Simulation summary

Compound  Space group  Theory  Density [g/cm³]  Mean distance to the nearest neighbour [Å]  Lattice constant a [Å]  Lattice constant c [Å]  Mean distance from the Zr site to its 6 nearest neighbours [Å]
ordered PbHf0.5Zr0.5O3  I4/m  DFT (PBE)  9.065  2.209  5.834  8.398  2.112